Calculated properties

a-Al3O3N, one Kr atom, min.-energy site, 1 cell, d(center–nearest atom) = 2.48 Å in pristine glass, min. contact d(Kr···O) = 2.75 Å
functional: rev-vdW-DF2 on r²SCAN+rVV10 geometries
remark: not checked against measurements; a learned potential made the glass
E(host + dissolved gas) − E(host) − E(free gas): 1.75 eV

SiC in P63mc, substitutional C on the Si site at the Si-core 30° Shockley partial in the basal plane, 4H polytype, Burgers vector 1/3⟨1-100⟩, line along ⟨11-20⟩, glide plane (0001), core structure: glide set, with its core atoms paired along the line, one defect per 12.3 Å of line
functional: HSE06 on r²SCAN geometries
remark: the same calculation in r2SCAN missed its lab check in Si
defect–dislocation binding energy at EF = EV + 0.72 eV, positive for attraction: 2.03 eV
defect–dislocation binding energy at EF = EV + 2.96 eV, positive for attraction: 1.60 eV